Calculated properties

| Compound | Case | Method | Remark | Result |
|---|---|---|---|---|
| disordered RuO2 on Ru(0001) with an OH density of 3.8 nm⁻² (ruthenium native-oxide model) | reaction RuCpEt(CO)2 → Ru(C5H5)Et(CO)* + CO* (RuCpEt(CO)2 = dicarbonyl(cyclopentadienyl)(ethyl)ruthenium), 1.57 nm² cell, gas at 10 Pa | transition-state theory on r²SCAN+rVV10 | this method missed its lab check on sticking probabilities; one patch of a glass that a learned potential made; with estimated vibrations | log10 of the prefactor of the reaction from the adsorbed state in s⁻¹ (250 °C) 13.1; log10 of the rate constant of the reaction from the adsorbed state in s⁻¹ (250 °C) 1.8 |
| hydroxylated wurtzite ZnO(0001), with 5.6 bridging OH per nm² | reaction HfCl4 → HfCl3* + Cl* at a full inhibitor layer of butanethiol (bound by BuSH + OH* → C4H9S* + H2O; 5.5 per nm²), 1.44 nm² cell, gas at 10 Pa | transition-state theory on HSE06-D3(BJ)//r²SCAN+rVV10 | not checked against measurements; a higher saddle may lie on the way; an unconfirmed saddle; other bonds change too; the polar slab has an unscreened field; with estimated vibrations | log10 of the rate constant of the reaction from the adsorbed state in s⁻¹ (250 °C) -8.8 |